With PBEsol, we obtain for the band of the bend of OH bonded to Hf and Si (mixed with the Si-O stretch of OH bonded to Si; one mode per cell) at the reacting site before the step O-Hf(OMe)3* + H2S → O-Hf(OMe)2(SH)* + MeOH (earlier: Hf(OMe)4 monomer binds at O-H and loses OMe as MeOH) on Q³ α-cristobalite SiO2(101) surface (4.9 SiOH nm⁻²) (cell area 1.6 nm²) (remark: not checked against measurements; rough, from few k-points) an infrared intensity per cell, sum of the two in-plane polarizations of 140 km/mol.